Computed values

With r2SCAN+U+rVV10, we obtain for gamma-chromium(III) oxyhydroxide (space group #36) a calculated min. direct gap of 2.64 eV.
With r2SCAN, we obtain for As2RhRu (space group #31) a heat of formation of -0.45 eV atom⁻¹.
With VASP (PBEsol with hybrid band edges), we obtain for GaP, doped with 10^17 cm⁻³ Zn, grown at 900 °C with anion share 0 a log10 of the free hole concentration p in cm⁻³ of 16.97, an acceptor energy level of 0.0451 eV, a log10 of the compensating charge density in e/cm³ of 12.59, a log10 of the solubility limit in cm⁻³ of 18.71 and a dopant supersaturation of -0.768 eV.
Calculations on calcium hydroxide chloride (space group #186) with r2SCAN+rVV10 yield a magnetic moment of 0.00 μB per atom.
Calculations on CdLaNi4 (space group #186) with r2SCAN yield a heat of formation of -0.17 eV atom⁻¹.
With r2SCAN, we obtain for the (0 0 1) BaIr2PSi surface (space group #107) a surface energy per unit area of 0.73 J/m2.
Calculations on CaCsP (space group #194) with HSE06 yield a calculated band gap E_g of 1.07 eV.
Calculations on NaLaFeH6 (space group F-43m) with HSE06 yield a calculated min. direct gap of 3.90 eV.